First-principles data

| crystal | symmetry | system | method | remark | result |
|---|---|---|---|---|---|
| Ir(CH2CHCHCH2)Cp adsorbed on Ir(111) | - | - | rev-vdW-DF2 | this method missed its lab check | formation energy (against Ir(CH2CHCHCH2)Cp(g)) -1.01 eV; formation energy relative to Ir(s), CH$_4$(g) and H$_2$(g) 10.39 eV |
| CO-precovered Rh(111) (6.0 CO per nm²) with adsorbed RhCl(CO) | - | 1.01 nm² cell | rev-vdW-DF2 | - | total net Bader charge summed over the adsorbate atoms -0.26 e; work function change upon adsorption, ΔΦ -0.45 eV; highest adsorbate normal-mode frequency (harmonic approximation) 1843 cm-1 |
| gas-phase ligand exchange between In(CH$_3$)$_3$ and SiH(CH$_3$)$_3$ to form InH(CH$_3$)$_2$ and Si(CH$_3$)$_4$ | - | - | PBE0-D3(BJ)//ωB97X-D3(BJ) | not checked against measurements | enthalpy of the singlet transition state relative to the separated reactants at 298 K 121.2 kJ/mol |
| amorphous indium zinc oxide with an atomic In:Zn ratio of 1:3 | - | Zn atom (neighbours O at 1.93, 1.95 and 2.00 Å; H at 1.69 Å; nearest metal Zn at 2.85 Å; 1.69 Å from the defect) at an O vacancy holding one H (charge +1; as H on metal; the missing O was bonded to 2 In and 2 Zn; nearest metals Zn at 1.8 Å, In at 2.2 Å, In at 2.4 Å, Zn at 2.6 Å and Zn at 3.0 Å) | r²SCAN | such values missed their lab check; a learned potential made the glass | ⁶⁷Zn quadrupolar coupling constant C_Q -17.4 MHz; EFG asymmetry parameter η 0.22 |
| gas-phase dissociative ionization e⁻ + SnMe4 → SnMe3⁺ + CH3 + 2 e⁻ | - | - | r²SCAN-D4//ωB97X-D3(BJ) | not checked against measurements | thermochemical threshold at 0 K 9.10 eV |
| H-covered Si(001)-2×1 | - | loss peak (mostly the Si-H stretch of SiH2 bonded to two Si) in the infrared difference spectrum (after less before, reacting groups only, field normal to the surface, 20 cm-1 line width) of the step H* + H* → H2(g) (with one atom from each of two neighbouring top atoms that aren't dimerised (SiH-H and SiH-H); each site atom also has an outer H), 2.4 nm² cell | r²SCAN+rVV10 | not checked against measurements; this method's intensities are noisy on Si and Ge, and weak ones by twofold or more; the product may have lower forms | IR band strength lost per cell, taken as that of one line with the same peak amplitude 18 km/mol |
| the reaction SiF4* → SiF3* + F* on Mo(321) precovered with 16.2 Si per nm² | - | 1.11 nm² cell | r²SCAN+rVV10//rev-vdW-DF2 | the same calculation in rev-vdW-DF2 missed its lab check on clean surfaces' barriers; the surface itself rearranges | reverse activation energy relative to the separately adsorbed products 1.31 eV |
| yttrium-doped wurtzite Al$_{0.83}$Sc$_{0.17}$N (2.08% of cation sites) | - | stress-free, one quasi-random Al39Sc8YN48 cell | HSE06 | - | c-axis longitudinal acoustic velocity with piezoelectric stiffening 9.67 km/s |
| Si-terminated TiSi(210) (lattice parameters b < c < a) covered with atomic carbon | - | 0.97 nm² cell | r²SCAN+rVV10//rev-vdW-DF2 | not checked against measurements; the surface itself rearranges | average formation energy per adsorbate with respect to CH$_4$ and H$_2$ gases, 4.1 adsorbates/nm² 2.23 eV; average formation energy per adsorbate with respect to CH$_4$ and H$_2$ gases, 6.2 adsorbates/nm² 2.21 eV; average formation energy per adsorbate with respect to CH$_4$ and H$_2$ gases, 8.2 adsorbates/nm² 2.22 eV |
| gadolinium-doped tetragonal Hf$_{0.25}$Zr$_{0.75}$O$_2$ (space group P42/nmc) with Gd on 12.5% of its cation sites and compensating vacancies on 3.12% of its O sites | - | stress-free, one quasi-random Zr21Hf7Gd4O62 cell | r²SCAN+rVV10 | the tetragonal cell is distorted, and is tetragonal only on average | mass density 7.302 g/cm³; effective phonon frequency of the polar modes 240 cm-1 |
| amorphous InGaZnO4 | - | O atom (neighbours Ga at 1.88 Å (which has 4 O), Ga at 1.90 Å (4 O), In at 2.12 Å (5 O); 2.72 Å from the defect) at an O vacancy (charge +1; the missing O was bonded to 2 In and 2 Ga; nearest metals In at 2.0 Å, Ga at 2.1 Å, Ga at 2.3 Å, In at 2.6 Å and Zn at 2.9 Å) | HSE06 on r²SCAN geometries | a learned potential made the glass; it may ionize in a larger cell; this form is never the stable one in HSE06 | local s spin magnetization inside the PAW sphere 0.015 electrons; n$_p$↑ − n$_p$↓ within the atomic PAW sphere 0.065 electrons |
| sinoite (disilicon dinitride oxide) | - | substitutional Zn on the Si site, net spin 1 μB at charge -1 and 0 μB at charge -2 | HISS | - | ΔQ (-1/-2) 1.54 amu^½ Å; ΔR$_{max}$ between charge states -1 and -2 0.13 Å |
| the gas-phase reaction NbEt5 + NH3 → NbEt4(NH2) + C2H6 | - | - | r²SCAN-D4//PBE0-D3(BJ) | not checked against measurements; the barrier from the reactants' complex may be much higher | one-step barrier height in enthalpy at 298 K with respect to the free reactants 42.6 kJ/mol |
| bilayer of WSSe (Se-W-S from the bottom) on MoSSe (Se-Mo-S from the bottom) midway between AbA BcB and AbA CaC stacking | - | sites lettered from the bottom, anions in capitals, strained to a common lattice | optB86b-vdW | not checked against measurements; sensitive to the choice of valence shells | E − E(AbA BcB) 11.57 meV per unit cell; van der Waals gap (distance between facing atomic planes) 3.226 Å |
| rhombohedral YOF | R-3m | Na on Y's site | r²SCAN with HSE06 band edges | a further charge may be stable | maximum stable charge state 0.00 e; minimum stable charge q$_{min}$ -2 e |
| reaction Ni(acac)* + H* → Ni* + Hacac* on Si-terminated NiSi2(111) | - | Hacac: acetylacetone (enol), acac: acetylacetonate | harmonic transition-state theory on rev-vdW-DF2 | this method missed its lab check on barriers; the barrier may be far too high, as the path may not begin at the reactant's lowest pose; only an estimate, as no saddle converged | 200 °C forward rate constant per site at unit coverages, log10(k/s⁻¹) -2.0; 300 °C forward rate constant per site at unit coverages, log10(k/s⁻¹) 1.0; 400 °C forward rate constant per site at unit coverages, log10(k/s⁻¹) 3.0; log10 of the reverse reaction rate per site in s⁻¹ at unit coverages and 300 °C 5.3 |
| gaseous AlMe3(PMe3) | - | name: trimethyl(trimethylphosphine)aluminium | ωB97M-V//ωB97X-D3(BJ) | - | C 2p component of the MO emptied upon vertical ionization 76 %; Al 3p component of the MO emptied upon vertical ionization 9 %; H 1s component of the MO emptied upon vertical ionization 6 %; C 2s component of the MO emptied upon vertical ionization 5 %; RMS radius of the orbital vacated by vertical ionization 2.0 Å |
| AlMe3 adsorbed on hydroxylated bixbyite In2O3(111), with 3.4 bridging OH per nm² | - | coverage 0.56 per nm², intact | RPBE-D3//r²SCAN+rVV10 | not checked against measurements; at best metastable, as a reacted form is lower in r2SCAN+rVV10 | E(adsorbate/surface) − E(surface) − ½E(Al2Me6) -1.18 eV |
| reaction WOF$_4$(AsH$_3$)(g) + e⁻ → WOF$_4$⁺(g) + AsH$_3$(g) + 2e⁻ | - | - | ωB97M-V//ωB97X-D3(BJ) | not checked against measurements | thermochemical threshold at 0 K 13.19 eV |
| Ta vacancy at the Si-terminated Ta$_2$Si(211) surface (CuAl$_2$ structure) | - | ideal cut | PBEsol + transition-state theory with r²SCAN vibrations | the same calculation in r2SCAN missed its lab check on pure metals' adatoms; another, rearranged cut of this plane is lower; this ideal face wouldn't be stable in equilibrium | log10 of the defect diffusivity perpendicular to [-111] in cm²/s at 300 °C -29.0; decimal logarithm of the thickness-weighted surface mass diffusivity δD in cm³/s at 100 °C, across [-111], in the stoichiometric crystal -56.3; decimal logarithm of the thickness-weighted surface mass diffusivity δD in cm³/s at 300 °C, across [-111], in the stoichiometric crystal -40.3; decimal logarithm of the thickness-weighted surface mass diffusivity δD in cm³/s at 400 °C, across [-111], in the stoichiometric crystal -35.8 |
| an extra Na atom in amorphous La2Si2O7 | - | Fermi level at mid-gap | HSE06 on r²SCAN geometries | not checked against measurements; a learned potential made the glass | preferred charge state 1 e |
| non-crystalline In–Ga–Zn oxide with [In]:[Ga]:[Zn] = 2:1:2 | - | Ga atom (neighbours O at 1.88, 1.88 and 1.90 Å; H at 1.57 Å; nearest metal In at 2.98 Å; 1.57 Å from the defect) at an O vacancy holding one H (charge +1; as H on metal; the missing O was bonded to 3 In and 1 Ga; nearest metals Ga at 1.8 Å, In at 2.4 Å, In at 2.5 Å, In at 2.5 Å and Ga at 3.6 Å) | LAK on r²SCAN geometries | such values missed their lab check; a learned potential made the glass | gallium-71 quadrupolar coupling C_Q -17.1 MHz; EFG asymmetry parameter η 0.48 |
| unsupported (-111) nanosheet comprising 6 cationic layers of m-HfO$_2$ (P21/c) | - | bare, doped with 2 Nd for Hf and 1 O vacancy per 44 Å² cell, dopants in the second cation layer | r²SCAN on r²SCAN+rVV10 geometries | the same calculation in r2SCAN+rVV10 missed its lab check | segregation energy from the film's middle (negative if favorable) -0.327 eV per Nd |
| 4H-silicon carbide | P6$_3$mc | C self-interstitial paired with the H interstitial, in its lowest form at each charge | HSE06 | not checked against measurements | E$_f$(strained) − E$_f$(unstrained) for q = -1 at E$_F$ = E$_{VBM}$, hydrostatic ΔV/V$_0$ = -1.5% 296 meV; E$_f$(strained) − E$_f$(unstrained) for q = -1 at E$_F$ = E$_{VBM}$, hydrostatic ΔV/V$_0$ = +1.5% -289 meV; strain-induced shift in formation energy under -2% in-plane biaxial strain on (001), q = -1, E$_F$ = E$_{VBM}$ 891 meV; strain-induced shift in formation energy under +2% in-plane biaxial strain on (001), q = -1, E$_F$ = E$_{VBM}$ -995 meV; ΔE$_{form}$ (-1% strain, uniaxial stress ∥ [100], q = -1, E$_F$ at VBM, most stable orientation) 66 meV; ΔE$_{form}$ (+1% strain, uniaxial stress ∥ [100], q = -1, E$_F$ at VBM, most stable orientation) -254 meV |